{"formula": "CsCl-type CoSi", "sg": "Pm-3m, no. 221", "xc": "r²SCAN+SOC", "remark": "doubtful: the average over energy may be far from the value at the Fermi level itself, and can even change the other way", "DOS within ~0.2 eV of E_F [states/eV per atom]": 0.536}
{"formula": "LiGa3", "sg": "Cmmm, no. 65", "xc": "AM05", "DOS within ~0.2 eV of E_F [states/eV per atom]": 0.339, "⟨v_F⟩ [10⁵ m/s]": 11.53}
{"formula": "Al2Co5Ni", "sg": "I4/mmm, no. 139", "case": "on the lattice of Fe2Co5Ni", "xc": "r²SCAN", "DOS within ~0.2 eV of E_F [states/eV per atom]": 0.492, "spin polarization near E_F [%]": -61.72, "largest local magnetic moment (spin contribution) [Bohr magnetons]": 1.551, "μ_orb of the most magnetic element [Bohr magnetons]": 0.060}
{"formula": "LaPtPO", "sg": "P4/nmm, no. 129", "case": "on the lattice of LaPtAsO", "xc": "GGA-PBEsol", "DOS within ~0.2 eV of E_F [states/eV per atom]": 0.332}
{"formula": "In2SbSe", "sg": "R-3m", "xc": "HSE06", "DOS within ~0.2 eV of E_F [states/eV per atom]": 0.298, "⟨v_F⟩ [10⁵ m/s]": 9.777}
{"formula": "Sc4CoCu3", "sg": "P4/mmm, no. 123", "case": "-2.4% biaxial strain in the (001) plane", "xc": "HSE06", "DOS within ~0.2 eV of E_F [states/eV per atom]": 0.509, "spin polarization near E_F [%]": -1.70}
{"formula": "BaMgIn3", "sg": "I-4m2, no. 119", "case": "+1.5% uniaxial strain along [100], other dimensions held", "xc": "GGA-PBEsol", "DOS within ~0.2 eV of E_F [states/eV per atom]": 0.332, "energy relative to the unstrained structure [meV/atom]": 0.948, "uniaxial stress (+ tensile, − compressive) [GPa]": 1.022}
{"formula": "SrAu4Bi4", "sg": "I4/m", "xc": "GGA-PBEsol", "DOS within ~0.2 eV of E_F [states/eV per atom]": 0.323, "Hill-averaged shear modulus G_H [GPa]": 11.75, "Young's modulus (Voigt–Reuss–Hill average) [GPa]": 32.87, "C11 [GPa]": 63.36, "C12 [GPa]": 40.67, "C13 [GPa]": 50.10}
{"formula": "Sr2RhCoSi2", "sg": "P-4m2, no. 115", "case": "+3.6% biaxial strain in the (001) plane", "xc": "TM", "DOS within ~0.2 eV of E_F [states/eV per atom]": 0.685}
{"formula": "Zr5TaSi4", "sg": "P4/m, no. 83", "case": "-1.2% biaxial strain in the (001) plane", "xc": "GGA-PBEsol", "DOS within ~0.2 eV of E_F [states/eV per atom]": 0.610, "energy relative to the unstrained structure [meV/atom]": 4.930, "⟨σ_∥⟩ (tension positive) [GPa]": -3.781}
{"formula": "L12 AuCu3", "xc": "vdW-DF3-opt2", "DOS within ~0.2 eV of E_F [states/eV per atom]": 0.300, "⟨v_F⟩ [10⁵ m/s]": 8.562}
{"formula": "LaCoGe", "sg": "P4/nmm", "xc": "r²SCAN", "remark": "doubtful: it relaxed to a cell whose proportions differ from the given one's by over 8%", "DOS within ~0.2 eV of E_F [states/eV per atom]": 0.610, "spin polarization near E_F [%]": -28.55, "largest local magnetic moment (spin contribution) [Bohr magnetons]": 1.466, "μ_orb of the most magnetic element [Bohr magnetons]": 0.065}
{"formula": "HfZn3Ga3", "sg": "R-3m, no. 166", "case": "-1% biaxial strain in the (0001) plane", "xc": "HSE06", "DOS within ~0.2 eV of E_F [states/eV per atom]": 0.214, "energy relative to the unstrained structure [meV/atom]": 2.504, "⟨σ_∥⟩ (tension positive) [GPa]": -2.321}
{"formula": "SrCoCuZn", "sg": "R3m", "xc": "PBEsol+SOC", "DOS within ~0.2 eV of E_F [states/eV per atom]": 0.969, "largest local magnetic moment (spin contribution) [Bohr magnetons]": 0.692, "largest absolute orbital contribution to an atom's magnetic moment [Bohr magnetons]": 0.105}
{"formula": "SrCa4Ag5", "sg": "P4/mmm, no. 123", "case": "+0.5% biaxial strain in the (001) plane", "xc": "mTASK", "DOS within ~0.2 eV of E_F [states/eV per atom]": 0.617}
{"formula": "Sc4ZrN5", "sg": "I4/m", "xc": "GGA-PBEsol", "DOS within ~0.2 eV of E_F [states/eV per atom]": 0.142, "Hill-averaged shear modulus G_H [GPa]": 174.3, "Young's modulus (Voigt–Reuss–Hill average) [GPa]": 416.1, "C11 [GPa]": 459.2, "C12 [GPa]": 109.9, "C13 [GPa]": 106.2}